formula  space group  system  functional  remark  result  measured
As2O8SiTe  Pm  -  rev-vdW-DF2  -  reciprocal of the direction-averaged inverse hole effective mass 0.757 mₑ  -
LaLuRb2S4  C2/m  -  r²SCAN  -  reciprocal of the direction-averaged inverse hole effective mass 0.698 mₑ  -
MnCl2 (manganese(II) chloride)  C2/m  -  rev-vdW-DF2  doubtful  reciprocal of the direction-averaged inverse hole effective mass 2.037 mₑ  -
ordered In0.5Ga0.5S  P-6m2  -0.75% uniaxial strain along [1-100]  vdW-DF-cx  -  reciprocal of the direction-averaged inverse hole effective mass 0.356 mₑ  -
4H-silicon carbide  P63mc  +2% biaxial strain in the (0001) plane  GGA-PBEsol  -  reciprocal of the direction-averaged inverse hole effective mass 0.507 mₑ  unstrained SiC (4H, P63mc): hole mass = 1 m_e (density-of-states)
O6TeW  P4mm  -  GGA-PBEsol  doubtful  reciprocal of the direction-averaged inverse hole effective mass 1.639 mₑ  -
CdSnO3 (cadmium metastannate)  R32  at 5 GPa  GGA-PBEsol  -  reciprocal of the direction-averaged inverse hole effective mass 1.534 mₑ  -
ScPS4 (scandium thiophosphate)  I-4  -  GGA-PBE  -  reciprocal of the direction-averaged inverse hole effective mass 1.802 mₑ; stiffness matrix element C11 22.77 GPa; stiffness matrix element C12 8.67 GPa; stiffness matrix element C13 8.24 GPa; stiffness matrix element C33 11.04 GPa  -
cubic perovskite potassium nickel trifluoride  -  -1.2% uniaxial strain along [110]  PBE+U  doubtful  reciprocal of the direction-averaged inverse hole effective mass 6.180 mₑ  -
SrCdS2O8  Amm2  -  PBEsol+D3(BJ)  doubtful  reciprocal of the direction-averaged inverse hole effective mass 3.247 mₑ  -
Al3As2Sb  P3m1  -  LDA  -  reciprocal of the direction-averaged inverse hole effective mass 0.232 mₑ; G_VRH 36.59 GPa; Hill-averaged Young's modulus 93.03 GPa; stiffness matrix element C11 122.7 GPa; stiffness matrix element C12 42.59 GPa  -
Cs2ZrBr3I3  R3m  +2% biaxial strain in the (0001) plane  GGA-PBEsol  -  reciprocal of the direction-averaged inverse hole effective mass 0.752 mₑ; strain energy 1.891 meV atom⁻¹; average in-plane stress (tensile positive) 0.360 GPa  -
C6Cs2IrLiN6  Fm-3m  +1.2% biaxial strain in the (001) plane  LDA  doubtful  reciprocal of the direction-averaged inverse hole effective mass 1.843 mₑ  -
ordered W0.5Mo0.5Te2  P-6m2  -  GGA-PBE  doubtful  reciprocal of the direction-averaged inverse hole effective mass 0.557 mₑ  -
As4MgSi2Zn  I-4  -3.6% uniaxial strain along [110]  PW91  -  reciprocal of the direction-averaged inverse hole effective mass 0.208 mₑ  -
BiSb3Se3Te3  R3m  -  PBE+D3(BJ)  doubtful: the gap is so narrow that the bands may be inverted  reciprocal of the direction-averaged inverse hole effective mass 0.272 mₑ  -